First-principles data

crystal; space group; functional; magnetization M [μ_B/atom]
Y3C4I2; #12; r²SCAN+D4; 0.0
Pt2HfO6; Pnnm; r²SCAN; 0.0
SrMg2F6; Pnma; r²SCAN; 0.0
MoN; Cmc21; r²SCAN; 0.0
bcc SF6; Im-3m; rev-vdW-DF2; 0.0
W4Re3CN2; #187; r²SCAN; 0.0
Ra2Pt2Ag; Immm; r²SCAN; 0.0
RhVO4; #63; r²SCAN; 0.0